Within r²SCAN, Ge5SiN8 (space group #82) (remark: doubtful: it includes the strain energy of another functional's geometry) is found to have an energy of formation of -0.30 eV/atom.
K4BiPCl12 (space group #166) was studied in PBEsol, where its energy of formation equals -1.34 eV/atom.